Formula, Space group, Case, Theory, Remark, Isotropic component of the boron-11 hyperfine interaction [MHz], Axial part b of the boron-11 hyperfine tensor (where A∥ = a + 2b) [MHz]
h-BN, P6_3/mmc, "vacancy–Si complex (Vac(N)–Si(B)), at the measured lattice, charge +1, spin 1/2, about C2 symmetry, nucleus: B with 2 N at 1.41 to 1.42 Å, with the most spin, mean of 2 alike", r2SCAN on HSE06 geometries, in a test radical the isotropic part was over 25% off the all-electron value, 196, 19.3